Computed values

| Compound | Symmetry | Case | Theory | Remark | Result |
|---|---|---|---|---|---|
| fcc copper | - | diffusion of Cu-site Mo via Cu vacancies, path: the lowest for long-range travel | RPBE | a rival form or path lies close; the same calculation in PBEsol missed its lab check | migration volume ΔV_m = ∂E_m/∂P 0.0 Å³; strain derivative of the migration barrier for biaxial strain in the (111) plane (tensile positive), minimum over orientations -32 meV/%; biaxial strain sensitivity of the activation energy for migration, (111) plane, tension positive, signed maximum over orientations 32 meV/%; minimum strain derivative of the migration barrier over orientations, uniaxial stress along [100] (tensile strain positive) -64 meV/%; highest change in migration barrier per unit tensile strain over all orientations, uniaxial stress along [100] 32 meV/% |
| gaseous CH2OMe | - | name: methoxymethyl radical | binary-encounter-Bethe (BEB) theory on Hartree-Fock orbitals with an ωB97M-V threshold | not checked against measurements | total electron ionization cross section at 50 eV 6.25 Å²; total electron ionization cross section at 70 eV 6.83 Å²; total electron ionization cross section at 100 eV 6.81 Å²; total electron ionization cross section at 200 eV 5.59 Å²; total electron ionization cross section at 500 eV 3.36 Å²; total electron ionization cross section at 1000 eV 2.06 Å² |
| elemental silicon | Fd-3m, no. 227 | nitrogen interstitial at the 90° Shockley partial, Burgers vector 1/6⟨112⟩, line along ⟨110⟩, glide plane (111), core structure: glide set, with the double-period reconstruction, one defect per 15.4 Å of line | HSE06 on r²SCAN geometries | not checked against measurements | thermodynamically stable defect charge state at the core, midgap Fermi level 0.00 e; thermodynamically stable defect charge state in bulk, midgap Fermi level 0.00 e; (+1/0) transition level above the bulk valence band maximum for the defect at the dislocation core 0.48 eV; charge transition level ε(+1/0) in the bulk, relative to the VBM 0.52 eV; charge transition level ε(0/-1) in the bulk, relative to the VBM 0.87 eV |
| gaseous PCl2I | - | - | PBE0-D3(BJ) | - | μ 0.39 D; E_HOMO -7.76 eV; calculated E_gap (HOMO-LUMO) 5.45 eV; E_ZPVE 11.1 kJ/mol; S⦵(298 K) 342 J/(mol K); harmonic wavenumber of the strongest infrared band 505 cm-1 |
| bcc columbium | - | interstitial N diffusion, path: the lowest for long-range travel | DFT-PBEsol | an unconfirmed saddle; this method missed its lab check | lowest principal component of the activation elastic dipole tensor, transition state minus the orientation average of the ground state (positive if the crystal expands) -1.3 eV; ΔP_2 (ΔP_1 ≤ ΔP_2 ≤ ΔP_3), principal values of the saddle-point elastic dipole minus the orientation-averaged ground-state dipole, positive = expansive 4.3 eV; largest eigenvalue of ΔP_ij = P_ij(saddle) − ⟨P_ij(ground state)⟩ averaged over orientations (positive for lattice expansion) 4.3 eV |
| amorphous Al2O3 with 7.2 OH per nm² | - | reaction O-H* + HfCp(OMe)3 → O-Hf(C5H5)(OMe)2* + MeOH (HfCp(OMe)3 = (cyclopentadienyl)trimethoxohafnium), 1.11 nm² cell | HSE06-D3(BJ)//r²SCAN+rVV10 | not checked against measurements; one patch of a glass that a learned potential made; the slab has a lower form | energy change of reaction from isolated reactants to adsorbed products -1.95 eV; net reaction energy with reactants and products at infinite separation -1.64 eV; product desorption energy 0.30 eV |
| gaseous CH3CCN(CH3)CH3 | - | 10 Pa in 100 Pa of N2 | unimolecular rate theory on PBE0-D3(BJ) | the same calculation in ωB97M-V missed its lab check on main-group rates; faster routes may be missing | log₁₀ k_uni,tot (s⁻¹), upper bound for one-step decomposition at T = 100 °C -17.0; log₁₀ k_uni,tot (s⁻¹), upper bound for one-step decomposition at T = 200 °C -9.3; log₁₀ k_uni,tot (s⁻¹), upper bound for one-step decomposition at T = 300 °C -4.4; log₁₀ k_uni,tot (s⁻¹), upper bound for one-step decomposition at T = 400 °C -0.9; T(k_tot,upper = 0.01 s⁻¹) for one-step unimolecular decomposition 365 °C |
| gas-phase reaction Zr(NHMe)(OMe)3 → ZrH(OMe)3 + HN=CH2 | - | - | r²SCAN-D4//PBE0-D3(BJ) | not checked against measurements; the saddle lies below the separated products | enthalpy of activation at 298 K (one step) 168.4 kJ/mol |
| bare Ru(0001) | - | reaction Hf(NMe2)4 → C8H23HfN4* + H* (by C-H scission; Hf(NMe2)4 = tetrakis(dimethylamido)hafnium) at a full inhibitor layer of ethanethiol (bound by EtSH → C2H5S* + ½ H2; 6.3 per nm²), 1.57 nm² cell, gas at 10 Pa | transition-state theory on rev-vdW-DF2//r²SCAN+rVV10 | not checked against measurements; with estimated vibrations | Arrhenius E_a of the reaction from the adsorbed state at 250 °C 2.65 eV; log10 of the forward rate constant from the adsorbed state (s⁻¹) at 250 °C -16.9; log10 of the reaction probability at 250 °C -32.3 |
| adsorbate-free W(110) | - | reaction MoF6 → MoF5* + F* (dissociative adsorption), A = 1.13 nm² per surface cell | RPBE//r²SCAN+rVV10 | not checked against measurements; other bonds change too | energy of the product relative to the separated reactants -3.52 eV |
| model SiOCH: methylated a-SiO2, 2.8 Si-CH3 nm⁻², 1.4 OH nm⁻² | - | reaction [C4H10O3Si]H* + RuO4 → [C4H10O3Si]RuO3(OH)* at a full inhibitor layer of butyltrihydroxysilane (bound by Si(nBu)(OH)3 → SiC4H11O3* + H*; 2.8 per nm²), less one molecule per cell,, A = 1.45 nm² per cell | r²SCAN+rVV10 | not checked against measurements; one patch of a glass that a learned potential made; the slab may have a lower form | energy change of reaction from isolated reactants to adsorbed products 0.25 eV |
| amorphous HfO2 with 6.7 OH/nm² | - | reaction O-H* + HfCpCl3 → O-HfCl3* + CpH (HfCpCl3 = trichloro(cyclopentadienyl)hafnium) at a full inhibitor layer of bis(dimethylamino)dimethylsilane (bound by SiMe2(NMe2)2 + H* → SiC4H12N* + C2H7N; 1.7 per nm²), less one molecule per cell,, 1.19 nm² supercell, gas pressure 10 Pa | transition-state theory on r²SCAN+rVV10 | not checked against measurements; a higher saddle may lie on the way; an unconfirmed saddle; includes a rearrangement of the surface; one patch of a glass that a learned potential made; other bonds change too; with estimated vibrations | decadic logarithm of the reverse reaction rate constant, k in s⁻¹, at 250 °C 5.4 |